| Crystal | Symmetry | Theory | Plasma frequency ω_p [eV] | Root mean square (RMS) electron velocity on the Fermi surface [×10⁵ m/s] | Interconnect figure of merit ρλ [×10⁻¹⁶ Ω m²] | Plasma frequency along the direction where it is lowest [eV] | Largest intraband plasma frequency [eV] | ρ × λ (best axis) [×10⁻¹⁶ Ω m²] |
|---|---|---|---|---|---|---|---|---|
| CaYCo | C2/m | r2SCAN | 1.82 | 2.28 | 38.7 | 1.60 | 2.08 | 30.1 |
| PtSnBi3 | C2/m, no. 12 | r2SCAN+rVV10 | 3.48 | 6.86 | 29.6 | 3.20 | 3.82 | 25.0 |